Mo2 Sb1 Se2 (P2_1/m) was studied in r2SCAN meta-GGA, where its mean interband ε2 from 800 to 2500 nm equals 11.
Within r2SCAN meta-GGA, Au1 Cu2 (Pnma) is found to have a mean interband ε2 from 800 to 2500 nm of 16.
B2 Co2 Nd1 (I4/mmm) was studied in r2SCAN meta-GGA, where its mean interband ε2 from 800 to 2500 nm equals 22.
Hf4NSe5 (C2/m) was studied in r2SCAN meta-GGA, where its mean interband ε2 from 800 to 2500 nm equals 5.0.
Ge4 K1 Pt4 (I422) was studied in r2SCAN meta-GGA, where its mean interband ε2 from 800 to 2500 nm equals 11.
Within r2SCAN meta-GGA, Mg2IrZn3 (R-3m) is found to have a mean interband ε2 from 800 to 2500 nm of 27.
Al1 Sc2 Zn16 (R3m) was studied in r2SCAN meta-GGA, where its mean interband ε2 from 800 to 2500 nm equals 47.
Bi1 Te1 Zr3 (P2_1/m) was studied in r2SCAN+rVV10, where its mean interband ε2 from 800 to 2500 nm equals 30.
Pd5SnSi (P4/mmm) was studied in r2SCAN meta-GGA, where its mean interband ε2 from 800 to 2500 nm equals 55.
B7 Ir1 Y3 (Cmcm) was studied in r2SCAN meta-GGA, where its mean interband ε2 from 800 to 2500 nm equals 22.
Within r2SCAN meta-GGA, Mg3NiAl3Si2 (P-62m) is found to have a mean interband ε2 from 800 to 2500 nm of 20.
Within r2SCAN meta-GGA, LiPrSn (P63mc) is found to have a mean interband ε2 from 800 to 2500 nm of 18.
Within r2SCAN meta-GGA, Ge1 Ru3 Ti2 (Cmmm) is found to have a mean interband ε2 from 800 to 2500 nm of 16.
Within r2SCAN+rVV10, Ir1 La6 P2 Se3 (C2/m) is found to have a mean interband ε2 from 800 to 2500 nm of 12.
Within r2SCAN meta-GGA, Ge3 Pt2 Y3 (Cmcm) is found to have a mean interband ε2 from 800 to 2500 nm of 24.
Within r2SCAN meta-GGA, Mo1 Rh5 Ti6 (Cmmm) is found to have a mean interband ε2 from 800 to 2500 nm of 30.
Ir3 Rh5 (Pmm2) was studied in r2SCAN meta-GGA, where its mean interband ε2 from 800 to 2500 nm equals 66.
Within r2SCAN meta-GGA, Pd2 Pt8 Zr1 (C2/m) is found to have a mean interband ε2 from 800 to 2500 nm of 79.
Sc8Ge3Se4S (R-3m) was studied in r2SCAN meta-GGA, where its mean interband ε2 from 800 to 2500 nm equals 7.6.
La2PdZn4Ge3 (P-4m2) was studied in r2SCAN meta-GGA, where its mean interband ε2 from 800 to 2500 nm equals 26.
Al2 Ba1 Si2 Sr1 (P-3m1) was studied in r2SCAN meta-GGA, where its mean interband ε2 from 800 to 2500 nm equals 8.2.
Within r2SCAN meta-GGA, S4 Sn1 Ti2 (C2/m) is found to have a mean interband ε2 from 800 to 2500 nm of 13.
Within r2SCAN meta-GGA, Cu1 Hf1 Ni2 (Pmmn) is found to have a mean interband ε2 from 800 to 2500 nm of 31.
Ag5 Cu1 Pd2 (Pbam) was studied in r2SCAN meta-GGA, where its mean interband ε2 from 800 to 2500 nm equals 9.7.
Within r2SCAN meta-GGA, Ag3Sc2GeSe6 (C2/m) is found to have a mean interband ε2 from 800 to 2500 nm of 6.7.
Au1 Ge1 Pd5 (P4/mmm) was studied in r2SCAN meta-GGA, where its mean interband ε2 from 800 to 2500 nm equals 31.
Within r2SCAN meta-GGA, Ag5 Cu2 Pd5 (C2/m) is found to have a mean interband ε2 from 800 to 2500 nm of 21.
Mo5N6 (P63/mcm) was studied in r2SCAN meta-GGA, where its mean interband ε2 from 800 to 2500 nm equals 19.
Within r2SCAN meta-GGA, Hf2Ge (P-62m) is found to have a mean interband ε2 from 800 to 2500 nm of 24.
Within r2SCAN meta-GGA, Ga1 Pd12 Y3 (P4/mmm) is found to have a mean interband ε2 from 800 to 2500 nm of 24.
Ag1 Mn1 Ti2 (P4/mmm) was studied in r2SCAN meta-GGA, where its mean interband ε2 from 800 to 2500 nm equals 36.
Hf1 Ir4 Mg3 (P4/mmm) was studied in r2SCAN meta-GGA, where its mean interband ε2 from 800 to 2500 nm equals 17.